Calculated properties

r2SCAN predicts that Zr2Al3C4 [P6_3/mmc, hexagonal] has a B0 of 201 GPa. When Zr2Al3C4 (P63mc) is measured, the bulk modulus is 195 GPa (ceramic).
r2SCAN predicts that a (112) slab of HfVGe [I4/mmm, tetragonal] has a WF of 4.35 eV.